First-principles data

Formula, Method, Remark, Result
gas-phase reaction [LuEt3]2 → 2 LuEt3, ωB97M(2)//PBE0-D3(BJ), not checked against measurements, ΔH_diss at 298 K 227.2 kJ/mol
gas-phase reaction Co2Cl4 → 2 CoCl2, ωB97M-V//PBE0-D3(BJ), not checked against measurements; spin-contaminated; a ground state's spin is unsure, heat of dissociation at 298 K 121.9 kJ/mol
gas-phase reaction Ti2Br8 → 2 TiBr4, RPBE//PBE0-D3(BJ), not checked against measurements, heat of dissociation at 298 K -17.7 kJ/mol
gas-phase reaction [GaH2Br]2 → 2 GaH2Br, PBE0-D3(BJ), not checked against measurements, ΔH_diss at 298 K 103.2 kJ/mol; reaction entropy at a temperature of 298 K and a pressure of 1 bar 161 J/(mol K)
gas-phase reaction [In(OiPr)]2 → 2 In(OiPr), r2SCAN-D4//PBE0-D3(BJ), not checked against measurements, ΔH_diss at 298 K 157.6 kJ/mol
gas-phase reaction Ru2O2F8 → 2 RuOF4, ωB97M-V//PBE0-D3(BJ), not checked against measurements, heat of dissociation at 298 K 19.5 kJ/mol
gas-phase reaction [Hf(OMe)4]2 → 2 Hf(OMe)4, ωB97M-V//PBE0-D3(BJ), not checked against measurements, ΔH_diss at 298 K 148.9 kJ/mol; ΔG_r at 298 K and 1 bar 94 kJ/mol; ΔG_r at 500 K and 1 bar 58 kJ/mol; ΔG_r at 700 K and 1 bar 24 kJ/mol
gas-phase reaction Mo2O4I4 → 2 MoO2I2, r2SCAN-D4//PBE0-D3(BJ), not checked against measurements, heat of dissociation at 298 K 24.2 kJ/mol
gas-phase reaction [BeF2]2 → 2 BeF2, r2SCAN-D4//PBE0-D3(BJ), not checked against measurements, ΔH_diss at 298 K 157.8 kJ/mol
gas-phase reaction [Sr(OiPr)2]2 → 2 Sr(OiPr)2, ωB97M-V//PBE0-D3(BJ), not checked against measurements, ΔH_diss at 298 K 257.4 kJ/mol; ΔG_r at 298 K and 1 bar 188 kJ/mol; ΔG_r at 500 K and 1 bar 138 kJ/mol; ΔG_r at 700 K and 1 bar 89 kJ/mol
gas-phase reaction [Cu(NMe2)]2 → 2 Cu(NMe2), CCSD(T)//PBE0-D3(BJ), not checked against measurements, ΔH_diss at 298 K 268.7 kJ/mol
gas-phase reaction [AlCl2(OtBu)]2 → 2 AlCl2(OtBu), PBE0-D3(BJ), not checked against measurements, ΔH_diss at 298 K 313.6 kJ/mol; reaction entropy at a temperature of 298 K and a pressure of 1 bar 231 J/(mol K)
the gas-phase reaction [ZnMe(OAc)]2 → 2 ZnMe(OAc), r2SCAN-D4//PBE0-D3(BJ), not checked against measurements, ΔH_diss at 298 K 92.1 kJ/mol
gas-phase reaction Mo2O4Cl4 → 2 MoO2Cl2, ωB97M-V//PBE0-D3(BJ), not checked against measurements, heat of dissociation at 298 K 23.1 kJ/mol
gas-phase reaction [BeH2]2 → 2 BeH2, ωB97M(2)//PBE0-D3(BJ), not checked against measurements, ΔH_diss at 298 K 126.8 kJ/mol
the gas-phase reaction Al2(CH3)4Cl2 → 2 Al(CH3)2Cl, ωB97M-V//PBE0-D3(BJ), not checked against measurements, heat of dissociation at 298 K 129.0 kJ/mol